compound  system  theory  d_min(F_ads-Si_surf) [angstrom]
atomic F adsorbed on α-quartz SiO2(10-10) with 7.6 vicinal silanols per nm²  at an adsorbate coverage of 0.76 per square nanometre  r2SCAN+rVV10  1.64
atomic F adsorbed on bare CoSi2(111), ending in a Si-Co-Si trilayer  coverage 0.91 per nm²  rev-vdW-DF2  1.63